Within DFT (PBEsol), chemical (antisite) disorder in HfSi₂ (space group No. 63) (long-range order parameter S = 0.76, with 1 fully ordered and 0 fully disordered) (remark: the lattice partly rebuilt itself on relaxing) is found to have a shortest distance from Hf to the nearest Hf of 2.70 Å, a shortest distance from Hf to the nearest Si of 2.51 Å and a shortest distance from Si to the nearest Si of 2.26 Å.